DFT results

| formula | system | theory | remark | reaction energy from separated reactants to separated products [eV] | E(adsorbed products) − E(separated reactants), before desorption [eV] | desorption energy of the gas-phase product [eV] |
|---|---|---|---|---|---|---|
| H-passivated Si(001)-(2×1) | reaction H(g) + H* → H2(g) (abstraction by a radical) at a surface Ge atom next to Si, 2.36 nm² supercell | rev-vdW-DF2//r2SCAN+rVV10 | not checked against measurements | -1.61 | -1.65 | 0.04 |